First-principles data

At the r2SCAN+rVV10 level, stannic sulfide in P63/mmc shows an energy relative to the P63mc structure of 313.6 meV/atom.
According to DFT-r2SCAN, tungsten mononitride in C2/m (remark: doubtful: it includes the strain energy of another functional's geometry) has an energy relative to the P63mc structure of 129.3 meV/atom.
At the GFN1-xTB (tight binding) level, zinc-blende germanium carbide in F-43m shows an energy relative to the P63mc structure of -5.48 meV/atom.
At the DFT-PBEsol level, carborundum in P-6m2 (remark: doubtful: it includes the strain energy of another functional's geometry) shows an energy relative to the P63mc structure of 1236 meV/atom.
According to DFT-PBE, hafnium(IV) carbide in P-6m2 has an energy relative to the P63mc structure of 211.4 meV/atom.
At the PET-MAD-S 1.6 (machine-learned potential) level, WC-type molybdenum mononitride (remark: doubtful: it includes the strain energy of another functional's geometry) shows an energy relative to the P63mc structure of 96.02 meV/atom.
At the PET-OMAD-S (machine-learned potential) level, zinc-blende ZnS in F-43m shows an energy relative to the P63mc structure of -1.04 meV/atom.
According to PET-OMAD-S (machine-learned potential), magnesium monosulfide in R3m has an energy relative to the P63mc structure of -1.11 meV/atom.